DFT results

formula & space group & method & remark & result \\
\hline
K3BP2 & C2/c & r2SCAN with spin–orbit coupling & - & intrinsic carrier density at 900 K 8.2e+14 per cm³ \\
full-Heusler Fe₂TiSi & - & HSE06 with spin–orbit coupling & - & intrinsic carrier density at 900 K 1.9e+15 per cm³ \\
Ag₃InGa₂Se₆ & I4̄ & HSE06 with spin–orbit coupling & - & intrinsic carrier density at 600 K 1.1e+14 per cm³ \\
Y₃CuGeSe₇ & P6₃ & r2SCAN with spin–orbit coupling & - & intrinsic carrier density at 600 K 9.1e+13 per cm³ \\
Rh₂UO₆ & P4₂/mnm & HSE06 with spin–orbit coupling & The electrons are so heavy that they may hop rather than move in bands, which the calculation assumes & intrinsic carrier density at 900 K 1.1e+16 per cm³ \\
In2WO6 & P42/mnm & r2SCAN with spin–orbit coupling & - & intrinsic carrier density at 900 K 4.7e+14 per cm³ \\
Ru2Si3 & Pbcn & r2SCAN with spin–orbit coupling & The undoped crystal's own electrons and holes change the coefficient by 10 μV/K or more up to 10¹⁸ per cm³ at 900 K, and the second set's often at heavier doping and lower temperature too. Those values hang on the gap, and on giving electrons and holes the same relaxation time. HSE06 gives these bands a gap of 1.08 eV & intrinsic carrier density at 300 K 5.4e+13 per cm³ \\
Zn₂InGaO₅ & P6₃/mmc & r2SCAN with spin–orbit coupling & - & intrinsic carrier density at 900 K 1.4e+15 per cm³ \\
MgCd₄Se₅ & R3m & r2SCAN with spin–orbit coupling & - & intrinsic carrier density at 600 K 1.2e+14 per cm³ \\
AgNbTeO6 & P-31c & HSE06 with spin–orbit coupling & - & intrinsic carrier density at 900 K 1.5e+15 per cm³ \\
ThCr₂B₆ & Immm & HSE06 with spin–orbit coupling & - & intrinsic carrier density at 300 K 2.9e+21 per cm³; intrinsic carrier density at 600 K 2.9e+21 per cm³; intrinsic carrier density at 900 K 3e+21 per cm³ \\
Zn₂Ga₂O₅ & R3m & r2SCAN with spin–orbit coupling & - & intrinsic carrier density at 900 K 2.5e+15 per cm³ \\
CdC₆O₄Cl₂·3H₂O & C2/c & HSE06 with spin–orbit coupling & - & intrinsic carrier density at 900 K 1.9e+15 per cm³ \\
CZTS (Cu₂ZnSnS₄) & P4̄2c & HSE06 with spin–orbit coupling & - & intrinsic carrier density at 600 K 1.2e+14 per cm³ \\
KNbS₂ & P6₃/mmc & HSE06 with spin–orbit coupling & - & intrinsic carrier density at 600 K 3.6e+14 per cm³ \\
P2S7 & P-1 & r2SCAN with spin–orbit coupling & - & intrinsic carrier density at 900 K 1.3e+15 per cm³ \\
SrYAgSe₃ & Cmcm & HSE06 with spin–orbit coupling & - & intrinsic carrier density at 900 K 1.7e+14 per cm³ \\
Sr₂CaPN & P4/mmm & HSE06 with spin–orbit coupling & - & intrinsic carrier density at 600 K 7e+14 per cm³ \\